Computed values

Nb3OBr7 [P3m1] / r2SCAN+rVV10 shifted to the HSE06 gap / n(0) 2.63 / ion-clamped dielectric constant 6.90 / real refractive index (589 nm) 2.51 / birefringence Δn at long wavelengths 0.510 / optical anisotropy Δn (589 nm) 0.279 / E_onset (direct absorption, α = 1/μm) 1.55 eV
lanthanum rhodium silicide (La2RhSi) [P2_1/m] / DFT (r2SCAN) / mean Bader atomic volume of lanthanum 24.6 Å3 / mean Bader atomic volume of rhodium 26.2 Å3 / mean Bader atomic volume of silicon 25.3 Å3
In3Ga4Ge2 [P-62m] / DFT (r2SCAN) / 4p orbital population per Ga atom (occupied states) 1.8 / barycentre of the filled part of the Ga 4p band referenced to the Fermi energy -4.20 eV / 4s orbital population per Ge atom (occupied states) 1.5 / barycentre of the filled part of the Ge 4s band referenced to the Fermi energy -7.97 eV / 4p orbital population per Ge atom (occupied states) 2.7 / barycentre of the filled part of the Ge 4p band referenced to the Fermi energy -3.43 eV
lanthanum disilicide [C2/m] / DFT (r2SCAN) / λ_dip (reflectance) 400 nm / reflectance at the dip minimum 45 %
ditellurium iodide [Pnma] / r2SCAN+rVV10 / mean Bader atomic volume of tellurium 34.0 Å3 / mean Bader atomic volume of iodine 43.2 Å3
rubidium copper gold sulfide (RbCu2AuS2) [C2/m] / r2SCAN+rVV10 / magnitude of e²qQ/h at the Cu site 41.9 MHz / Cu NQR frequency ν_NQR (highest line) 21.1 MHz / V_zz at the S nucleus 6.23 ×10²¹ V/m² / S quadrupolar asymmetry parameter η_Q 0.32 / magnitude of e²qQ/h at the S site 10.4 MHz / S NQR frequency ν_NQR (highest line) 5.31 MHz
yttrium iron selenide (Y7Fe2Se2) [Imm2] / DFT (r2SCAN) / V_zz at the Fe nucleus 3.99 ×10²¹ V/m² / Fe quadrupolar asymmetry parameter η_Q 0.45
vanadium iron ruthenium germanide (VFeRuGe) [F-43m] / DFT (r2SCAN) / V 3d partial density of states at the Fermi level per eV per V atom 0.52 / Fe 3d partial density of states at the Fermi level per eV per Fe atom 0.45 / Ru 4d partial density of states at the Fermi level per eV per Ru atom 0.33 / Ge 4s partial density of states at the Fermi level per eV per Ge atom 0.007 / Ge 4p partial density of states at the Fermi level per eV per Ge atom 0.11
strontium iron tungsten oxide (Sr3Fe2WO9) [C2/m] / r2SCAN+U / mean Bader atomic volume of strontium 15.7 Å3 / mean Bader atomic volume of iron 7.4 Å3 / mean Bader atomic volume of tungsten 8.3 Å3 / mean Bader atomic volume of oxygen 12.7 Å3
CuZn4 [I4/m] / DFT (r2SCAN) / elastic stiffness constant C11 140 GPa / elastic stiffness constant C12 90.7 GPa / elastic stiffness constant C13 93.3 GPa / elastic stiffness constant C33 137 GPa / elastic stiffness constant C44 36.3 GPa / elastic stiffness constant C66 31.9 GPa
YGa2 intermetallic [I4_1/amd] / DFT (r2SCAN) / interband ε_2 averaged over 800–2500 nm 15
lead zirconium titanium oxide (Pb3Zr2TiO9) [P3m1] / DFT (r2SCAN) / band gap pressure coefficient -5.7 meV/GPa / calculated volume deformation potential of the band gap a_V 0.74 eV / calculated change in the smallest direct energy gap per unit volumetric strain 0.40 eV / bulk modulus (K) 128 GPa